Calculated properties

Formula	Space group	System	Functional	Result
AlAuTi	I4mm	(1 1 0) slab, film thickness 6.2 Å	DFT (PBEsol)	DOS near E_F (about ±0.2 eV) 0.965 states/eV per atom
Hf4Se5Te3	Pm	-	HSE06+D3(BJ)	calculated smallest direct gap 0.616 eV